| compound | space group | functional | result |
|---|---|---|---|
| ZnTi3N2 | P63/mmc | r²SCAN | stiffness matrix element C11 356 GPa; stiffness matrix element C12 75.3 GPa; stiffness matrix element C13 112 GPa; stiffness matrix element C33 274 GPa; stiffness matrix element C44 113 GPa |
| SrTiGeO5 | No. 14 | r²SCAN | stiffness matrix element C44 25.0 GPa; stiffness matrix element C55 75.5 GPa; stiffness matrix element C66 57.5 GPa; stiffness matrix element C15 52.3 GPa; stiffness matrix element C25 11.8 GPa; stiffness matrix element C35 3.3 GPa |
| zircon-type cerium(IV) silicate | - | HSE | calculated minimum direct energy gap 3.23 eV; calculated E_gap with SO coupling 3.09 eV; calculated Eg^dir (with SOC) 3.15 eV |
| Ba8PdAu2Zn | No. 10 | r²SCAN | DOS at EF with SOC 0.74 per eV per atom |
| Nb3CTe3 | No. 11 | r²SCAN | absorptive part of the interband relative permittivity at 3 eV 13; absorptive part of the interband relative permittivity at 5 eV 10 |
| Ta2NbTe2S4 | No. 156 | r²SCAN+rVV10 | Ta-site μ_spin magnitude (incl. SOC) 0.26 Bohr magnetons; Nb-site μ_spin magnitude (incl. SOC) 0.35 Bohr magnetons; total spin moment (SOC included) 0.35 μB per formula unit |
| Tl2Mn2CrS6 | C2/m | HSE | calculated band gap in one spin channel 1.96 eV |
| potassium yttrium pyrophosphate | No. 63 | r²SCAN | dNN(P–O) 1.51 angstrom; dNN(Y–O) 2.21 angstrom; dNN(K–O) 2.97 angstrom |
| PdGaRhO6 | No. 102 | r²SCAN | average electron effective mass 4.50 mₑ |
| YMgPt2 | P4/mmm | r²SCAN | Y 4d partial density of states at the Fermi level per eV per Y atom 0.34; Pt 5d partial density of states at the Fermi level per eV per Pt atom 0.21 |
| Ta3CoB7 | No. 63 | r²SCAN | distance between nearest boron atoms 1.69 angstrom; dNN(Co–B) 2.14 angstrom; dNN(Ta–B) 2.37 angstrom |
| VCu5Al2 | No. 123 | r²SCAN | unscreened plasma frequency 3.63 eV; root-mean-square Fermi velocity 5.60 ×10⁵ m/s; product of electrical resistivity ρ and carrier mean free path λ 22.2 ×10⁻¹⁶ Ω m²; minimum plasma frequency 2.94 eV; maximum plasma frequency 3.93 eV; resistivity scaling figure of merit ρλ for the best axis 19.0 ×10⁻¹⁶ Ω m² |